Computed values

1. Cs4SnPb3Sb4 [P3m1, no. 156]: PBEsol elastic stiffness coefficient c33 25.92 GPa, elastic stiffness coefficient c44 14.43 GPa, maximum phonon frequency at Γ (simulation cell) 148.9 cm⁻¹, ΔE_mix vs. P3m1 CsSnSb and P3m1 CsPbSb 0.489 meV atom⁻¹, νH 0.280, longitudinal sound speed in the polycrystalline material 2.436 km s⁻¹
2. Hf4InB2P [P-6m2, no. 187]: PBEsol elastic stiffness coefficient c33 250.5 GPa, elastic stiffness coefficient c44 90.36 GPa, νH 0.271, longitudinal sound speed in the polycrystalline material 4.523 km s⁻¹, transverse sound velocity vt of the polycrystalline aggregate 2.533 km s⁻¹, θD^el 325.8 K
3. Sn3Ge2CPb2 [R3m, no. 160]: PBEsol elastic stiffness coefficient c33 86.72 GPa, elastic stiffness coefficient c44 17.51 GPa, maximum phonon frequency at Γ (simulation cell) 591.4 cm⁻¹, νH 0.309, longitudinal sound speed in the polycrystalline material 3.234 km s⁻¹, transverse sound velocity vt of the polycrystalline aggregate 1.699 km s⁻¹
4. V3Se2 [I4/mmm, no. 139]: HSE06+D3(BJ) elastic stiffness coefficient c33 119.9 GPa, elastic stiffness coefficient c44 30.85 GPa, νH 0.233
5. KLi2As [R3m, no. 160]: PBEsol elastic stiffness coefficient c33 41.76 GPa, elastic stiffness coefficient c44 2.69 GPa, νH 0.267
6. Sc2TiZnC [P4/mmm, no. 123]: PBEsol elastic stiffness coefficient c33 274.0 GPa, elastic stiffness coefficient c44 82.07 GPa, νH 0.200, longitudinal sound speed in the polycrystalline material 7.314 km s⁻¹, transverse sound velocity vt of the polycrystalline aggregate 4.480 km s⁻¹, θD^el 580.3 K
7. Sc2PdAl6 [P-3m1, no. 164]: PBEsol elastic stiffness coefficient c33 124.6 GPa, elastic stiffness coefficient c44 26.15 GPa, νH 0.329, longitudinal sound speed in the polycrystalline material 6.158 km s⁻¹, transverse sound velocity vt of the polycrystalline aggregate 3.107 km s⁻¹, θD^el 400.3 K
8. KLiSe [P4/nmm, no. 129]: PBEsol elastic stiffness coefficient c33 40.20 GPa, elastic stiffness coefficient c44 13.87 GPa, νH 0.245, longitudinal sound speed in the polycrystalline material 4.081 km s⁻¹, transverse sound velocity vt of the polycrystalline aggregate 2.370 km s⁻¹, θD^el 272.2 K
9. wurtzite ZnSe, 4 GPa: PBEsol elastic stiffness coefficient c33 145.1 GPa, elastic stiffness coefficient c44 22.39 GPa, νH 0.350, longitudinal sound speed in the polycrystalline material 4.587 km s⁻¹, transverse sound velocity vt of the polycrystalline aggregate 2.201 km s⁻¹, θD^el 266.1 K [lab value: ZnSe (F-43m) at ambient pressure: longitudinal speed of sound 4.58 km/s, transverse speed of sound 2.46 km/s; ZnSe (cubic, F-43m) at ambient pressure: Debye temperature 273 K (300 K); ZnSe (sphalerite, F-43m) at ambient pressure: Poisson's ratio 0.28 (CVD material)]
10. CaMg2AsP [P-3m1, no. 164], (2,2) superlattice: PBEsol elastic stiffness coefficient c33 93.41 GPa, elastic stiffness coefficient c44 45.42 GPa, νH 0.211, longitudinal sound speed in the polycrystalline material 6.147 km s⁻¹, transverse sound velocity vt of the polycrystalline aggregate 3.719 km s⁻¹, θD^el 436.6 K
11. PdSi2 [I4/mcm, no. 140]: PBEsol elastic stiffness coefficient c33 233.8 GPa, elastic stiffness coefficient c44 14.50 GPa, νH 0.396, longitudinal sound speed in the polycrystalline material 5.670 km s⁻¹, transverse sound velocity vt of the polycrystalline aggregate 2.354 km s⁻¹, θD^el 323.9 K
12. BaScSiF [P4/nmm, no. 129]: PBEsol elastic stiffness coefficient c33 49.55 GPa, elastic stiffness coefficient c44 22.38 GPa, νH 0.274, longitudinal sound speed in the polycrystalline material 4.393 km s⁻¹, transverse sound velocity vt of the polycrystalline aggregate 2.450 km s⁻¹, θD^el 280.6 K